DFT results

Crystal; Symmetry; Case; Functional; Remark; e²qQ/h for ¹⁷O [MHz]; ∫(ρ↑ − ρ↓) dV over the atom's Voronoi cell [electrons]
monoclinic HfO2; P21/c; Nb on Hf's site next to interstitial O, charge 0, spin 1/2, about C1 symmetry, nucleus: O with 1 O at 2.03 Å and 3 Hf at 2.08 to 2.20 Å, 2.03 Å from the atom with the most spin; r2SCAN on HSE06 geometries; this charge is never the stable one; -4.01; 0.386